Simulation summary

hybrid DFT (HSE06) run on hexagonal B6MgV2 [P6/mmm] (remark: doubtful: it includes the strain energy of another functional's geometry) finished: E_form = -0.56 eV per atom
N12 run on cubic AgHfZn2 [Fm-3m] finished: E_form = -0.05 eV per atom
BEEF-vdW run on Mn4FeRu3Ni4Ga4 [P-43m] (remark: doubtful: it includes the strain energy of another functional's geometry) finished: E_form = -0.23 eV per atom
hybrid DFT (HSE06) run on trigonal HgSeTeZn [P3m1] (remark: doubtful: it includes the strain energy of another functional's geometry) finished: E_form = -0.48 eV per atom
SevenNet-l3i5 (machine-learned potential) run on orthorhombic BiO5Sr2Tl [Immm] finished: E_form = -1.73 eV per atom
DFT (r2SCAN) run on Hg2Zn3S2Se3 [Imm2] finished: E_form = -0.62 eV per atom
hybrid DFT (HSE06) run on tetragonal Ba2O6PbTa [P4/mmm] finished: E_form = -2.40 eV per atom
DFT-PBEsol run on orthorhombic CsF7Y2 [Cmmm] finished: E_form = -3.92 eV per atom
DFT-PBEsol run on cubic AgF6Rb2Y [Fm-3m] finished: E_form = -2.91 eV per atom
PET-MAD-S 1.6 (machine-learned potential) run on Zr2Pt3 [Cmcm] finished: E_form = -1.13 eV per atom
DFT-PBEsol run on orthorhombic ordered Si0.5Ge0.375Sn0.125 [Cmm2] finished: E_form = 0.06 eV per atom
DFT (r2SCAN) run on tetragonal AlAuMg2Te4 [I-42m] finished: E_form = -0.69 eV per atom
DFT-PBEsol run on tetragonal Al2Co3Fe [P4/mmm] finished: E_form = -0.42 eV per atom
DFT (LDA) run on tetragonal Cu5NiV2 [P-4m2] finished: E_form = 0.10 eV per atom
DFT (r2SCAN) run on monoclinic LuS2 [P21/c] finished: E_form = -1.89 eV per atom
DFT-PBEsol run on tetragonal As2LaNi [P4/nmm] finished: E_form = -0.93 eV per atom